First-principles data

[DFT (r2SCAN)] Sm3Si6N11(101) slab [P4bm, tetragonal]: surface energy per unit area = 2.22 J m⁻²
[r2SCAN+rVV10] RbAg2CuTe2 (rubidium silver copper telluride) [C2/m, monoclinic], (111) surface: surface energy per unit area = 0.37 J m⁻²
[DFT (r2SCAN)] Sr2IrTaO6 (strontium iridium tantalum oxide) [C2/m, monoclinic], (001) surface: surface energy per unit area = 1.68 J m⁻²
[DFT (r2SCAN)] CaPdCu intermetallic [Pnma, orthorhombic], (201) surface: surface energy per unit area = 1.05 J m⁻²
[DFT (r2SCAN)] ScRhZn intermetallic [Cmcm, orthorhombic], (001) surface: surface energy per unit area = 1.54 J m⁻²
[DFT (r2SCAN)] BaTeS3 [Pnma], (010) surface: surface energy per unit area = 0.27 J m⁻²
[DFT (r2SCAN)] Mg7Pt2Au2 intermetallic [I4/mmm, tetragonal], (110) surface: surface energy per unit area = 0.93 J m⁻²
[r2SCAN+rVV10] SrEr2Se4 (strontium erbium selenide) [P2/m, monoclinic], (011) surface: surface energy per unit area = 0.71 J m⁻²
[DFT (r2SCAN)] MnCoB3 (manganese cobalt boride) [Cmcm, orthorhombic], (111) surface: surface energy per unit area = 2.02 J m⁻²
[DFT (r2SCAN)] NiGaAlO4 [Imma], (001) surface: surface energy per unit area = 1.79 J m⁻²
[DFT (r2SCAN)] ScNb3O9 (scandium niobium oxide) [P2_1/m, monoclinic], (11-2) surface: surface energy per unit area = 0.65 J m⁻²
[r2SCAN+rVV10] Y4In2O (yttrium indium oxide) [P2_1/m, monoclinic], (10-1) surface: surface energy per unit area = 0.95 J m⁻²
[DFT (r2SCAN)] CsAlO2 (cesium aluminate) [Fd-3m, cubic], (111) surface: surface energy per unit area = 0.96 J m⁻²
[r2SCAN+rVV10] beta-lithium metatitanate(101) slab [C2/c, monoclinic]: surface energy per unit area = 1.04 J m⁻²
[DFT (r2SCAN)] Cr3Si-type Nb3Pt(100) slab: surface energy per unit area = 2.51 J m⁻²
[DFT (r2SCAN)] Sc3GeN(110) slab [P4/mbm, tetragonal]: surface energy per unit area = 1.27 J m⁻²
[DFT (r2SCAN)] LiVO3 [P-1], (010) surface: surface energy per unit area = 0.38 J m⁻²
[DFT (r2SCAN)] YZnSn intermetallic [P6_3/mmc, hexagonal], (10-12) surface: surface energy per unit area = 1.26 J m⁻²
[r2SCAN+rVV10] CsAsSe2(11-2) slab [P2_1/c, monoclinic]: surface energy per unit area = 0.30 J m⁻²
[DFT (r2SCAN)] Cd3TeSe2(010) slab [Imm2, orthorhombic]: surface energy per unit area = 0.32 J m⁻²
[DFT (r2SCAN)] AgCuSe2 [P21/c], (021) surface: surface energy per unit area = 0.27 J m⁻²
[DFT (r2SCAN)] W3NiB3 [Cmcm], (010) surface, no spin: surface energy per unit area = 3.54 J m⁻²
[r2SCAN+rVV10] W5Si3 [I4/mcm], (321) surface: surface energy per unit area = 2.92 J m⁻²
[DFT (r2SCAN)] LaNi2Si (lanthanum nickel silicide) [Cmcm, orthorhombic], (010) surface, non-spin-polarized: surface energy per unit area = 1.37 J m⁻²